Simulation summary

| Compound | Case | Functional | Remark | Result |
|---|---|---|---|---|
| dissociation of [La(C5H7O2)(H2O)7]²⁺ into [La(C5H7O2)(OH)(H2O)5]⁺, H2O and H⁺ in water | ligand, in any protonation state: acetylacetonate | PBE0-D3(BJ)/SMD//B3LYP-D4 with 12 explicit outer waters | the same calculation in ωB97M-V/SMD missed its lab check; the method's mean absolute error on like measurements is 2.2 log units | pK_a at 25 °C 8.4 |
| [Ag(C2H8N2)(H2O)2]⁺ = [Ag(C2H8N2)(OH)] + H2O + H⁺ (aqueous) | ligand, in any protonation state: ethylenediamine | r²SCAN-D4/SMD//B3LYP-D4 with 12 explicit outer waters | the same calculation in ωB97M-V/SMD missed its lab check; the method's mean absolute error on like measurements is 2.6 log units | pK_a at 25 °C 7.1 |
| dissociation of [Sn(NH3)(H2O)4]²⁺ into [Sn(NH3)(OH)(H2O)2]⁺, H2O and H⁺ in water | - | ωB97M-V/SMD//B3LYP-D4 with 12 explicit outer waters | this method missed its lab check; the method's mean absolute error on like measurements is 1.6 log units | pK_a at 25 °C 1.8; ΔrG° at 25 °C 10.1 kJ mol⁻¹ |
| the aqueous equilibrium [TaF2(OH)3(H2O)] ⇌ [TaOF2(OH)2(H2O)]⁻ + H⁺ | - | ωB97M-V/SMD//B3LYP-D4 with no outer waters and a literature proton hydration energy | this method missed its lab check; the method's mean absolute error on like measurements is 4.1 log units | pK_a at 25 °C 1.9; ΔrG° at 25 °C 10.8 kJ mol⁻¹ |
| aqueous protolytic equilibrium [Cr(CH3N5)(OH)(H2O)4]²⁺ ⇄ [Cr(CH3N5)(OH)2(H2O)3]⁺ + H⁺ | ligand, in any protonation state: 5-aminotetrazolate | ωB97M-V/SMD//B3LYP-D4 with no outer waters and a literature proton hydration energy | this method missed its lab check; the method's mean absolute error on like measurements is 4.1 log units | pK_a at 25 °C 0.6; ΔrG° at 25 °C 3.6 kJ mol⁻¹ |
| loss of H⁺ from [Sb(HO2)(OH)5]⁻ to give [Sb(O2)(OH)5]²⁻ in aqueous solution | ligand, in any protonation state: peroxide | LC-ωPBE-D3(BJ)/SMD//B3LYP-D4 with no outer waters and a literature proton hydration energy | the same calculation in ωB97M-V/SMD missed its lab check; the method's mean absolute error on like measurements is 4.1 log units | pK_a at 25 °C 20.6 |
| deprotonation of [TaO(C2HO4)(C2O4)(H2O)2] to [Ta(C2O4)2(OH)2(H2O)]⁻ and H⁺ in aqueous solution | ligand, in any protonation state: oxalate | ωB97M-V/SMD//B3LYP-D4 with no outer waters and a literature proton hydration energy | this method missed its lab check; the method's mean absolute error on like measurements is 4.1 log units | pK_a at 25 °C -9.6; ΔrG° at 25 °C -54.7 kJ mol⁻¹ |
| reaction [Mg(NO3)(H2O)5]⁺(aq) ⇌ [Mg(NO3)(OH)(H2O)4](aq) + H⁺(aq) | ligand, in any protonation state: nitrate | LC-ωPBE-D3(BJ)/SMD//B3LYP-D4 with no outer waters and a literature proton hydration energy | the same calculation in ωB97M-V/SMD missed its lab check; the method's mean absolute error on like measurements is 4.1 log units | pK_a at 25 °C 14.2 |